DFT results

| Formula | System | Functional | Remark | Transition level above valence band of 4H-SiC (+2/+1) [eV] |
|---|---|---|---|---|
| carbon interstitial near the interface of nitrided SiO2 on polar 4H-SiC surfaces | 5.6 Å into the amorphous SiO2 from interface 2, the C face, (000-1), of 4H-SiC against nitrided SiO2, bonded to 2 O + 1 Si at charge +2, bonded to 1 O + 2 Si at charge -2 | r2SCAN meta-GGA | one site in one model; a metastable level in HSE06; not converged with the cell's size; the same calculation in HSE06 missed its lab check | 0.68 |